- Sc3Ag2Al [Cmmm]: r2SCAN reflectance (450 nm) 44 %, reflectance (550 nm) 48 %, reflectance (633 nm) 52 %, reflectance (650 nm) 53 %
- ScGe [Cmcm]: r2SCAN absorption of a small sphere in water (400 to 700 nm) 12 μm²/μm³, absorption of a small sphere in water (700 to 1350 nm) 7.4 μm²/μm³